crystal; space group; case; theory; theoretical band gap [eV]; expt.
ZnLi2GeS4; I-42m; -; HSE06; 3.4; ZnLi2GeS4 (β, monoclinic, Pc): band gap 3.49 eV
Rb4OCl2; I4/mmm; -; WC; 0.7; -
HfZr3Ru4Sb4; P-43m; -; PBEsol; 0.0; -
La3CdO; Pm-3m; -1% [110] uniaxial strain; HSE06; 0.0; -
orthorhombic silver aluminate; -; +3% [001] uniaxial strain; GW (G0W0@PBEsol); 2.2; unstrained AgAlO2 (orthorhombic β, Pna21): band gap 2.95 eV
HgBe3S3Se; R3m; +2% uniaxial strain along [11-20]; DD-r2SCANH; 2.7; -
GaTa2C MAX phase; -; (0001) plane strained biaxially by +2.4%; WC; 0.0; -
ordered CuHgGaTe0.5S2.5; P1; in the unit cell of Cu2Hg2In2TeS5; HSE06; 0.4; -
ordered ZnSe0.5Te0.5; P-4m2; +1% [001] uniaxial strain; HSE06; 1.9; unstrained ZnSe0.5Te0.5 (alloy, F-43m): band gap 2.3 eV
ordered Cd0.25Hg0.25Zn0.5Se; Cm; +1% [100] uniaxial strain; B1WC; 1.2; -
AgPS; Pnma; -; HSE06; 0.9; -
CsLiCdTe2; I-4m2; -; PBEsol; 1.5; -
MgGa2; P6/mmm; -; HSE06; 0.0; -
MgZnO2; P-4m2; -4.5% biaxial strain in the (001) plane; r2SCAN0; 4.5; Mg0.5Zn0.5O (alloy): band gap 4.5 eV (film, metastable solid solution)
In6P3As2Sb; Pmm2; -; HSEsol; 0.6; -
Al3P2As; P3m1; -; QSGW; 2.3; -